[crystal optics for second-harmonic generation (r2SCAN's bands, shifted to HSE06's gap)] rubidium silver thorium fluoride (RbAgThF6) [P-6, No. 174], wavelength: 1064: birefringent walk-off at the best phase-matching orientation for a 1064 nm pump = 0.8 deg, birefringence (λ = 1064 nm) = 0.023, shortest wavelength generated by phase-matched frequency doubling = 368 nm
[crystal optics for second-harmonic generation (r2SCAN's bands, shifted to HSE06's gap)] sodium lithium vanadium oxide (NaLiV2O6) [R3, No. 146], wavelength: 1064: birefringent walk-off at the best phase-matching orientation for a 1064 nm pump = 8.1 deg, birefringence (λ = 1064 nm) = 0.270, shortest wavelength generated by phase-matched frequency doubling = 349 nm
[crystal optics for second-harmonic generation (r2SCAN+rVV10's bands, shifted to HSE06's gap)] lead thorium fluoride (PbThF6) [P-6m2, No. 187], wavelength: 1064: birefringent walk-off at the best phase-matching orientation for a 1064 nm pump = 0.7 deg, birefringence (λ = 1064 nm) = 0.023, shortest wavelength generated by phase-matched frequency doubling = 450 nm
[crystal optics for second-harmonic generation (r2SCAN's bands, shifted to HSE06's gap)] KTiO(BO3) [P3, No. 143], wavelength: 1064: birefringent walk-off at the best phase-matching orientation for a 1064 nm pump = 3.0 deg, birefringence (λ = 1064 nm) = 0.100, shortest wavelength generated by phase-matched frequency doubling = 316 nm
[crystal optics for second-harmonic generation (r2SCAN's bands, shifted to HSE06's gap)] thallium vanadium oxide (TlV3O8) [Pc, No. 7], wavelength: 1064: birefringent walk-off at the best phase-matching orientation for a 1064 nm pump = 11.5 deg, birefringence (λ = 1064 nm) = 0.332, shortest wavelength generated by phase-matched frequency doubling = 448 nm
[crystal optics for second-harmonic generation (r2SCAN's bands, shifted to HSE06's gap)] rubidium lithium niobium oxide (Rb2LiNbO4) [Cmc21, No. 36], wavelength: 1064: birefringent walk-off at the best phase-matching orientation for a 1064 nm pump = 0.2 deg, birefringence (λ = 1064 nm) = 0.021, shortest wavelength generated by phase-matched frequency doubling = 527 nm
[crystal optics for second-harmonic generation (r2SCAN's bands, shifted to HSE06's gap)] bismuth titanium tin oxide (Bi4Ti2SnO12) [R3, No. 146], wavelength: 1064: birefringent walk-off at the best phase-matching orientation for a 1064 nm pump = 5.6 deg, birefringence (λ = 1064 nm) = 0.209, shortest wavelength generated by phase-matched frequency doubling = 342 nm
[crystal optics for second-harmonic generation (r2SCAN+rVV10's bands, shifted to HSE06's gap)] GaNHF [P3m1, No. 156], wavelength: 1064: birefringent walk-off at the best phase-matching orientation for a 1064 nm pump = 4.2 deg, birefringence (λ = 1064 nm) = 0.157, shortest wavelength generated by phase-matched frequency doubling = 246 nm